First-principles data

When tetragonal NaCsTe (space group P4/nmm) is calculated with HSEsol, the formation energy is -1.2 eV atom⁻¹. When Ba3NiO4 (space group R-3c) is calculated with GGA-PBE, the formation energy is -2.1 eV atom⁻¹. We ran r2SCAN+U+rVV10 on monoclinic Mn₂O₄H₃ (space group C2/m) and found that its formation energy is -1.5 eV atom⁻¹. When orthorhombic AlV₄ (space group Immm) is calculated with r²SCAN, the formation energy is -0.2 eV atom⁻¹. When monoclinic CsHSO₄ (space group P2₁) is calculated with r2SCAN+rVV10, the formation energy is -1.7 eV atom⁻¹. When CsHSO4 (P21/c) is measured, the formation enthalpy is -1158.1 kJ/mol, or -1.7147 eV/atom (298 K). When LiCoF4 (space group I41md) is calculated with r²SCAN, the formation energy is -2.5 eV atom⁻¹. When rhombohedral Pb₂Zr₅C₃ (space group R-3m) is calculated with r²SCAN, the formation energy is -0.9 eV atom⁻¹. We ran r²SCAN on orthorhombic NiCaGe₂ (space group Cmcm) and found that its formation energy is -0.6 eV atom⁻¹. When Ba2InBSe5 (space group Pmm2) is calculated with r²SCAN, the formation energy is -1.3 eV atom⁻¹. When tetragonal PdNb₃H₃ (space group P4/mmm) is calculated with r²SCAN, the formation energy is -0.3 eV atom⁻¹. When TiTaO4 (space group C2) is calculated with r2SCAN+U, the formation energy is -3.2 eV atom⁻¹. When orthorhombic Fe₂Ba₂O₅ (space group Cmcm) is calculated with r2SCAN+U, the formation energy is -2.3 eV atom⁻¹. When orthorhombic MoWCl₆ (space group F222) is calculated with r2SCAN+U+rVV10, the formation energy is -1.2 eV atom⁻¹. We ran r²SCAN on orthorhombic OsLiB (space group Fdd2) and found that its formation energy is -0.2 eV atom⁻¹. We ran r2SCAN+U on monoclinic Fe₃Ni₂F₁₂ (space group P2) and found that its formation energy is -2.4 eV atom⁻¹. We ran GGA-PBE on tetragonal TlS (space group I4/mcm) and found that its formation energy is -0.2 eV atom⁻¹. When it is measured, the formation enthalpy is -52.72 kJ/mol (298 K).